First-principles data

PBEsol run on Ni2Ti [Fd-3m, #227], +0.8% uniaxial strain along [001] (remark: without LO-TO splitting) finished: maximum zone-center phonon frequency (no LO-TO splitting) = 418 1/cm
r2SCAN+D3(BJ) run on Cl2Se2Th [C2/m, #12], +1.5% biaxial strain in the (001) plane (remark: without LO-TO splitting) finished: maximum zone-center phonon frequency (no LO-TO splitting) = 293 1/cm
r2SCAN run on Ag2CsKS4Zr [P2, #3], +2.4% biaxial strain in the (010) plane, other dimensions held (remark: without LO-TO splitting) finished: maximum zone-center phonon frequency (no LO-TO splitting) = 367 1/cm
PBEsol run on Ga2InN5Sc2 [C2/m, #12] (remark: without LO-TO splitting) finished: maximum zone-center phonon frequency (no LO-TO splitting) = 645 1/cm
PBEsol run on Al3InSb4 [Pmm2, #25], +1.6% uniaxial strain along [100] (remark: without LO-TO splitting) finished: maximum zone-center phonon frequency (no LO-TO splitting) = 320 1/cm
WC run on CsYIn2Br6 [R3] (remark: without LO-TO splitting) finished: maximum zone-center phonon frequency (no LO-TO splitting) = 184 1/cm
HSE06 run on Nb6TaZn [I4/mmm, #139] (remark: without LO-TO splitting) finished: maximum zone-center phonon frequency (no LO-TO splitting) = 221 1/cm
PBEsol run on Mg4VO5 [I4/m] (remark: not the ground state; without LO-TO splitting) finished: maximum zone-center phonon frequency (no LO-TO splitting) = 538 1/cm
MACE-MPA-0 (machine-learned potential) run on AuCl2HRb4 [P2/m, #10], on the lattice of Cs4AuHCl2 (remark: without LO-TO splitting) finished: maximum zone-center phonon frequency (no LO-TO splitting) = 372 1/cm
HSE06 run on GaMnNi2 [P4/mmm, #123], on the lattice of MnIr2Ga (remark: without LO-TO splitting) finished: maximum zone-center phonon frequency (no LO-TO splitting) = 227 1/cm
PBEsol run on AgAlTe2 [I-42d], +1.6% uniaxial strain along [110], other dimensions held (remark: without LO-TO splitting) finished: maximum zone-center phonon frequency (no LO-TO splitting) = 304 1/cm
r2SCAN run on Ge2Hf3SiW3 [P-62m, #189] (remark: without LO-TO splitting) finished: maximum zone-center phonon frequency (no LO-TO splitting) = 435 1/cm
r2SCAN run on O3Rb [P2_1, #4] (remark: without LO-TO splitting) finished: maximum zone-center phonon frequency (no LO-TO splitting) = 1081 1/cm
PBEsol run on CsHS [P2_1/m, #11], +1% biaxial strain in the (010) plane, other dimensions held (remark: without LO-TO splitting) finished: maximum zone-center phonon frequency (no LO-TO splitting) = 2570 1/cm
SevenNet-0 (machine-learned potential) run on GaZn5Zr [P4/mmm, #123] (remark: doubtful: it relaxed to a cell whose proportions differ from the given one's by over 8%; without LO-TO splitting) finished: maximum zone-center phonon frequency (no LO-TO splitting) = 196 1/cm
LDA run on CaO8P2Zr [P-3m1, #164] (remark: without LO-TO splitting) finished: maximum zone-center phonon frequency (no LO-TO splitting) = 1212 1/cm
HSE06 run on Mo3N2W [Pmm2, #25] (remark: without LO-TO splitting) finished: maximum zone-center phonon frequency (no LO-TO splitting) = 618 1/cm
MEAM (force field) run on L12 MnNi3 [Pm-3m, #221], -2% uniaxial strain along [110] (remark: without LO-TO splitting) finished: maximum zone-center phonon frequency (no LO-TO splitting) = 332 1/cm
PBEsol run on Cu3Au-type Pt3Ti, +1% uniaxial strain along [111] (remark: without LO-TO splitting) finished: maximum zone-center phonon frequency (no LO-TO splitting) = 179 1/cm
PBEsol run on Cd3Se4Sn [I-42m, #121], -1% uniaxial strain along [100] (remark: without LO-TO splitting) finished: maximum zone-center phonon frequency (no LO-TO splitting) = 176 1/cm
HSE03 run on CsCl-type RhIn [Pm-3m], -3% biaxial strain in the (001) plane, other dimensions held (remark: without LO-TO splitting) finished: maximum zone-center phonon frequency (no LO-TO splitting) = 206 1/cm
PET-OMat-S (machine-learned potential) run on C2PSbZr4 [P-6m2, #187] (remark: without LO-TO splitting) finished: maximum zone-center phonon frequency (no LO-TO splitting) = 504 1/cm
r2SCAN run on B2O6PtSr [R-3, #148], at 2 GPa (remark: without LO-TO splitting) finished: maximum zone-center phonon frequency (no LO-TO splitting) = 1288 1/cm
PET-MAD-S 1.6 (machine-learned potential) run on Cu2Mo [R-3m, #166] (remark: without LO-TO splitting) finished: maximum zone-center phonon frequency (no LO-TO splitting) = 226 1/cm